Computed values

r2SCAN+rVV10 predicts that Mo(CO)6 adsorbed on a full inhibitor layer of isopropanol (bound by iPrOH → C3H7O* + ½ H2; 4.0 per nm²), less one molecule per cell, on bare W(110) (1.48 nm² cell) (remark: not checked against measurements; it binds more strongly between the inhibitors) has a molecular adsorption energy (negative if bound) of -0.45 eV.
r²SCAN gives an O atom (bonded to 2 In and 2 Ga; 3.81 Å from the defect) at interstitial H (charge -1; as a hydroxyl; nearest metals In at 2.6 Å, Zn at 2.6 Å, Ga at 2.7 Å, Ga at 2.8 Å and In at 3.0 Å) in amorphous form of InGaZnO₄ (remark: such values missed their lab check; a learned potential made the glass; metals trap two of the electrons, and in HSE06 such forms are almost never as stable as charge +1; includes a lasting rearrangement of the glass) an electric quadrupole coupling constant C_Q of the O-17 nucleus of 2.15 MHz and an electric-field-gradient (EFG) asymmetry η of 0.74.
RPBE//rev-vdW-DF2 predicts that the (110) facet of NiSi (nickel monosilicide) [Pnma, no. 62] (outer planes as cut: Si/Si/Ni2/Si at depths of 0.0/0.4/0.9/1.4 Å, axes: 5.2 × 3.4 × 5.6 Å) (remark: not checked against measurements) has a surface energy (at mid-range chemical potentials) of 1.5 J/m2.
ωB97M-V//ωB97X-D3(BJ) gives the gas-phase dissociation V(NH2)4⁺ → V(NH2)3 + NH2⁺ (remark: not checked against measurements; unsure, as CCSD(T) disagrees) a dissociation energy at 0 K of 7.22 eV.
a collision-limit estimate on ωB97M-V//PBE0-D3(BJ) gives the gas-phase reaction SiMe2(NH2)2 → SiMe(NH2)2 + Me (remark: not checked against measurements) a log10 of the upper-bound first-order rate constant (s⁻¹) in the high-pressure limit at 200 °C of -24.6, a log10 of the upper-bound first-order rate constant (s⁻¹) in the high-pressure limit at 300 °C of -17.0 and a log10 of the upper-bound first-order rate constant (s⁻¹) in the high-pressure limit at 400 °C of -11.7.
B2GP-PLYP-D3(BJ)//ωB97X-D3(BJ) gives electron-impact ion-pair formation from gas-phase RuO₂I₂ giving I⁺ and RuO₂I⁻ (remark: not checked against measurements; includes a large, rough spin-orbit shift) a 0 K thermochemical threshold energy of 8.96 eV.
rev-vdW-DF2//r2SCAN+rVV10 predicts that the reaction As (adatom) + Si (top layer) → As (top layer) + Si (adatom) (an adatom's exchange into the top layer) on bare Si(001)-(2×1) surface, biaxial strain +3.0% (2.51 nm² slab cell) (remark: not checked against measurements; a bare dimer is flat rather than buckled in some state; a structure isn't fully relaxed; its electronic state is in doubt; on this stretched face a flat dimer may be lower) has a reaction energy (negative = exothermic) of -0.22 eV.
ωB97M-V//ωB97X-D3(BJ) predicts that SiH₃⁻ formation from SnH₂(SiH₃) by gas-phase DEA with loss of neutral SnH₂ (remark: not checked against measurements) has a 0 K thermochemical threshold energy of 0.30 eV.
HISS predicts that a Nb dopant on a Si site (Nb_{Si}) in zinc-blende Si₀.₅Ge₀.₅ (chemically ordered alloy, total spin moment of 1 μ_B in the 0 charge state and 2 μ_B in the -1 charge state) (remark: this method missed its lab check) has a (−/0) defect level above the top of the valence band of 0.60 eV and a (−/0) defect level below the bottom of the conduction band of 0.75 eV.
transition-state theory on optB88-vdW//r2SCAN+rVV10 predicts that diethyl disulfide adsorbed on amorphous Al₂O₃ with 7.2 OH per 100 Å² of surface (10 Pa gas pressure, 1.11 nm² cell) (remark: not checked against measurements; one patch of a glass that a learned potential made; the slab has a lower form) has a log10(equilibrium coverage) of the molecularly adsorbed species at 250 °C, as a fraction of sites and with reactions neglected of -2.0.
PBE0-D3(BJ)/SMD//B3LYP-D4 gives Si–Ge oxidation by HO₂⁻(aq) in SiGe modeled as the Si(GeH₃)F₂-GeH₃ cluster (with 3 extra water molecules treated explicitly, 1 mol L⁻¹ etchant, oxidation via a multistep mechanism) (remark: this method missed its lab check; the change with temperature is unreliable; another path, with a much lower barrier, may be taken instead; ωB97M-V's barriers for Ge and SiGe are far above those from measured etch rates) a common logarithm of the transition-state theory (TST) rate per bond per second in 1 molar etchant at 80 °C of 7.4.
optB88-vdW//r2SCAN+rVV10 predicts that aniline adsorbed on amorphous WO3 with 4.1 OH per nm² (a model of tungsten's native oxide) (1.46 nm² cell) (remark: not checked against measurements; one patch of a glass that a learned potential made) has a molecular adsorption energy (negative if bound) of -1.18 eV.
RPBE ΔSCF on r2SCAN+rVV10 geometries gives a surface Ti atom (bonded to 5 N, and to O of the adsorbate; 0.1 Å below the adsorbate-free surface's top heavy atom) beside intact adsorbed acetic acid on pristine TiN (100) facet (at a coverage of 0.86/nm²) (remark: its lab check passed, but had no case like this) a Ti 2p3/2 relative binding energy (substrate line set to zero) of 0.15 eV.
DD-PBE0 predicts that fluorine substituting for oxygen in amorphous gallium zinc oxide with Ga:Zn = 1:1 (O site originally coordinated by two Ga at 1.84 and 1.89 Å and one Zn at 1.91 Å) (remark: a learned potential made the glass; not checked against measurements; one site in one model; includes a lasting rearrangement of the glass) has a reaction energy ΔE for V_O (charge 0) + ½F₂ → filled site (charge +1) with E_F at the conduction band minimum (negative if favourable) of -3.32 eV and a reaction energy ΔE for V_O (charge +2) + ½F₂ → filled site (charge +1) with E_F at the conduction band minimum (negative if favourable) of -5.75 eV.
transition-state theory on r2SCAN+rVV10 predicts that the ligand transfer O* + SO2Cl2 → O-SO2Cl* + Cl*, which hands Cl to a top Ti atom (originally bonded to 5 O) on clean (110) facet of rutile-structured TiO₂ (lateral cell area of 1.15 nm²) (remark: not checked against measurements; a higher saddle may lie on the way; sensitive to the slab's thickness; the barrier may be largely the molecule's release from another site) has a log10 of the reaction rate per free site (s⁻¹) from the gas at 1 Torr and 150 °C of -8.7, a log10 of the reaction rate per free site (s⁻¹) from the gas at 1 Torr and 250 °C of -6.9, a log10 of the reaction rate per free site (s⁻¹) from the gas at 1 Torr and 350 °C of -5.6, a log10 of the rate coefficient in s⁻¹ for crossing the activation barrier from the adsorbed state, 150 °C of -7.8, a log10 of the rate coefficient in s⁻¹ for crossing the activation barrier from the adsorbed state, 250 °C of -3.8 and a log10 of the rate coefficient in s⁻¹ for crossing the activation barrier from the adsorbed state, 350 °C of -1.1.
rev-vdW-DF2 predicts that CH₂N(ads) → HCN(ads) + H(ads) on the Ir(111) surface (remark: this method missed its lab check; the saddle is mainly another motion than the bond's breaking) has a reaction barrier measured from the adsorbed reactant of 1.03 eV.
harmonic transition-state theory on RPBE//rev-vdW-DF2 predicts that the reaction Me-amd* + NH3* → HMe-amd* + NH2* on Cu(111) (HMe-amd: N,N'-dimethylacetamidine, Me-amd: N,N'-dimethylacetamidinate) has a log10(k_f/s⁻¹) at 200 °C, per site at unit coverages of 1.8, a log10(k_f/s⁻¹) at 300 °C, per site at unit coverages of 3.4, a log10(k_f/s⁻¹) at 400 °C, per site at unit coverages of 4.5 and a log₁₀(k_−1/s⁻¹), reverse step, per site with θ = 1 for each reacting adsorbate, T = 300 °C of 8.1.
B3LYP-D4/C-PCM gives the second transition state in the aqueous cleavage of the Si-N bond of Si(NH2)-NH at a corner of the cage Si4(NH)6, whose other corners bear H (a cluster model of silicon nitride) by F⁻ (3 further explicit waters, etchant at 1 mol/L, associative path; at this point: H transfer) a Si–N_LG distance (LG: leaving group) of 1.788 Å and an abs(ν_imag) of 1040 cm^-1.
B2GP-PLYP-D3(BJ)//ωB97X-D3(BJ) gives the dipolar dissociation (DD) channel e⁻ + CI₂ → I⁻ + [CI]⁺ + e⁻ (gas phase) (remark: not checked against measurements) a 0 K thermochemical threshold energy of 7.63 eV.
RPBE ΔSCF on r2SCAN+rVV10 geometries predicts that a C atom (bonded to 3 H and Si; one of 3 alike) of intact adsorbed SiMe3(NEt2) on bare Ru(0001) (coverage 0.99 per nm²) (remark: its lab check passed, but had no case like this; the hole is probably overscreened in this small cell; a charge-transfer final state, so the main line may lie higher) has a C 1s core-electron binding energy (CEBE) from E_F on a scale anchored to one measured line of 285.02 eV.
HSE06 (partly with r2SCAN force constants) + T-matrix and Boltzmann transport gives an As dopant on a B site (As_{B}) in zinc-blende boron phosphide (q = +2, without phonon-carrier scattering) (remark: the same calculation in r2SCAN missed its lab check on dopants that give free carriers; from a small supercell, whose images affect the defect strongly) a threshold defect concentration (10% decrease in lattice thermal conductivity κ_lat, 300 K) of 1.5e+18 per cm³ and a threshold defect concentration (50% decrease in lattice thermal conductivity κ_lat, 300 K) of 3.5e+19 per cm³.
HSE06//r2SCAN+rVV10 predicts that an isolated Ag adatom on the bare GaN(101̄0) surface (remark: the same calculation in r2SCAN+rVV10 missed its lab check on barriers) has an adatom migration barrier for hopping in the most favorable direction of 0.408 eV and a hopping diffusion barrier along the second easiest direction of 0.564 eV.
ωB97M-V//PBE0-D3(BJ) predicts that the gas-phase reaction Y(SMe)3 → Y(SMe)2 + SMe (remark: not checked against measurements) has a ΔH_diss(298 K) of the bond of 376.4 kJ mol⁻¹, a ΔG (298 K, 1 bar) of 325 kJ mol⁻¹, a ΔG (500 K, 1 bar) of 287 kJ mol⁻¹ and a ΔG (700 K, 1 bar) of 248 kJ mol⁻¹.
ωB97M-V//ωB97X-D3(BJ) gives vapor-phase La(OH)₃ splitting into neutral La(OH)₂ and OH fragments (remark: not checked against measurements) a bond dissociation energy at 0 K of 5.27 eV.
r²SCAN gives a Ga atom (bonded to 4 O; 2.54 Å from the defect) at interstitial H (charge -1; as a hydroxyl; nearest metals Ga at 2.4 Å, Ga at 2.5 Å, Ga at 2.9 Å, In at 3.1 Å and Ga at 3.3 Å) in amorphous oxide with a metal composition of In:Ga:Zn = 1:4:1 (remark: not checked against measurements; a learned potential made the glass; metals trap two of the electrons, and in HSE06 such forms are almost never as stable as charge +1; without the cell's charged background, about 0.2 eV higher per unit of positive charge; with the core hole its sign may differ) an initial-state contribution to the Ga 1s binding energy shift from the average over Ga atoms in the defect-free film of -0.39 eV and an initial-state Ga 1s core-level shift (CLS) from the same atom's binding energy in the pristine structure of -0.08 eV.
r²SCAN gives O-vacancy defect near the interface of an amorphous Al₂O₃ film on amorphous InGa₃Zn₂O₈ (4-coordinated site (all Al) in amorphous Al₂O₃, 4.2 Å away from interface 1) (remark: one site in one model; one charge is only metastable; a lower structure may be missing; the same calculation in HSE06 missed its lab check) a +2/+1 trap level above the valence band edge of amorphous InGa₃Zn₂O₈ of 3.45 eV and a +2/0 trap level above the valence band edge of amorphous InGa₃Zn₂O₈ of 2.94 eV.
HSE06 ΔSCF on r2SCAN+rVV10 geometries predicts that a C atom (in C4H8O; bonded to 2 H and 2 C; one of 2 alike) of reacted butanal (inserted into a surface Si-O bond) on dehydrated a-SiO₂ surface carrying free OH groups (1.4 per nm²) alongside strained, exposed Si atoms (at a coverage of 0.69/nm²) (remark: not checked against measurements; one small patch, and a learned potential made the glass; the surface is metastable, as it has a lower form; other products may be lower) has a core-level C 1s binding-energy shift (relative to C bonded to 2 H and 2 C in gaseous butanal, 1.52 and 1.52 Å from its heavy neighbours) of -0.57 eV.
HSE predicts that a Fe dopant on a Ga site (Fe_{Ga}) in α-gallium oxide [R3̄c, no. 167] (remark: a charge may not be stable; this method missed its lab check on levels) has a spectral width of the emission at T = 300 K (e⁻ capture, initial q = +1) of 0.75 eV.
DD-PBE0 gives H_i defect in amorphous In-Ga-Zn oxide, cation ratio In:Ga:Zn = 3:1:1 (remark: a learned potential made the glass; not checked against measurements; only 6 of 32 sites gave a value; a larger cell would probably lower r2SCAN's barrier at most sites) a σ over sites of the lowest single-hop barrier for metal-bonded H to hydroxyl, charge -1 of 0.30 eV.
PBE0-D3(BJ)//ωB97X-D3(BJ) gives the gas-phase dissociative ionization e⁻ + SiCl(NH2) → Si(NH2)⁺ + Cl + 2 e⁻ (remark: not checked against measurements) a 0 K thermochemical threshold energy of 11.42 eV.
B2GP-PLYP-D3(BJ)//ωB97X-D3(BJ) predicts that the capture of a free electron by vapor-phase Ge(SiH₃)₃ with dissociation to Ge(SiH₃)₂⁻ + SiH₃ (remark: not checked against measurements) has a 0 K thermochemical threshold energy of 0.48 eV.
HISS predicts that interstitial H near the interface of SiO2 on the polar faces of 4H-SiC (model 3) (5.0 Å into the 4H-SiC from interface 1, the Si face, (0001), of 4H-SiC against SiO2, bonded to 1 C + 1 Si at charge +1, bonded to 4 Si at charge -1) (remark: one site in one model; a metastable level in HSE06; the same calculation in HSE06 missed its lab check) has an ε(+1/0) − E_VBM, 4H-SiC of 2.96 eV.